DFT results

At the PBE+D3(BJ) level, hexagonal ScSe2Te2V [P-6m2] shows an atomic volume of 23.1 Å³/atom.

At the r²SCAN+rVV10 level, VNbSe4 [P-6m2] shows a magnetic moment per atom of 0.16 Bohr magnetons per atom.

At the GFN1-xTB (tight binding) level, monoclinic Al2As6Ga5N [Cm] (remark: doubtful; without LO-TO splitting) shows a highest Γ-point phonon frequency of 459 1/cm.

At the PET-MAD-S 1.6 (machine-learned potential) level, monoclinic As2Sb2SeTe5 [Pm] shows an E_f of -0.06 eV atom⁻¹.

At the PBE+D3(BJ) level, hexagonal InS2Se2V [P-6m2] shows an atomic volume of 20.0 Å³/atom.

At the PBE level, cubic AgBa2Sb [Fm-3m] (+1% biaxial strain in (110), no Poisson relaxation) shows a frequency of the lowest Γ-point optical mode (negative values denote imaginary frequencies) of 51.61 1/cm.

According to PBE+D3(BJ), monoclinic Hf2S2SeTe [Pm] (uniaxial [010] strain of -0.5%) has an a of 6.251 Å, a b-axis lattice constant of 3.555 Å, a unit cell dimension c of 12.98 Å, a theoretical density of 7.227 g/cm^3, an average nearest-neighbor distance ⟨d_NN⟩ of 2.594 Å and a d_min(Te–first shell) of 2.836 Å.

At the r²SCAN level, SnCrO2F2 [C2/c] shows a magnetic moment per atom of 0.00 Bohr magnetons per atom.